DFT results

vdW-DF-cx gives a sheet of GaSBr a lowest zone-center optical phonon frequency (negative if imaginary) of 53.91 cm-1.
MACE-MPA-0 (machine-learned potential) gives rhombohedral Sn₂ZrTiO₆ (space group R3m, #160) a lowest zone-center optical phonon frequency (negative if imaginary) of 42.26 cm-1.
GFN1-xTB (tight binding) predicts that wurtzite SiGe (space group P63mc) (-1% uniaxial strain along [1-100]) has a lowest zone-center optical phonon frequency (negative if imaginary) of 61.74 cm-1.
MACE-MPA-0 (machine-learned potential) predicts that tetragonal PdCdInZn (space group P4mm, #99) has a lowest zone-center optical phonon frequency (negative if imaginary) of 65.52 cm-1.
SevenNet-0 (machine-learned potential) predicts that monoclinic NbW₂Mo (space group P2/m, #10) has a lowest zone-center optical phonon frequency (negative if imaginary) of 75.66 cm-1.
rigid-ion Morse (force field) gives rhombohedral MgZnO₂ (space group R3m, #160) (-0.75% biaxial strain in the (10-10) plane) a lowest zone-center optical phonon frequency (negative if imaginary) of 108.5 cm-1.
SevenNet-0 (machine-learned potential) gives Cd2GeSiO6 (space group R3) a lowest zone-center optical phonon frequency (negative if imaginary) of 102.5 cm-1.
DFT (PBE) gives cubic AlIn₃Bi₄ (space group P4̄3m, #215) a lowest zone-center optical phonon frequency (negative if imaginary) of 19.20 cm-1.
Experiment gives unstrained CaFCl (rorisite, P4/nmm) a refractive index of 1.635 (at 589 nm, along c). DFT (LDA) gives tetragonal CaFCl (space group P4/nmm, #129) (+1.5% biaxial strain in the (001) plane) a lowest zone-center optical phonon frequency (negative if imaginary) of 145.7 cm-1, a mean electronic dielectric constant ε∞ of 3.239, a direction-averaged n(0) of 1.800 and a birefringence n∥ − n⊥ relative to the optic axis of -0.032.
DFT (PBEsol) gives trigonal Al₂PAs (space group P3m1, #156) (-1% uniaxial strain along [0001]) a lowest zone-center optical phonon frequency (negative if imaginary) of 80.28 cm-1 and a mean electronic dielectric constant ε∞ of 8.943.
DFT (r2SCAN) predicts that zinc blende AlSb (+2% biaxial strain in the (001) plane) has a lowest zone-center optical phonon frequency (negative if imaginary) of 305.9 cm-1.
SevenNet-l3i5 (machine-learned potential) gives orthorhombic TaNb₃As₂P₂ (space group Pmm2, #25) a lowest zone-center optical phonon frequency (negative if imaginary) of 66.21 cm-1.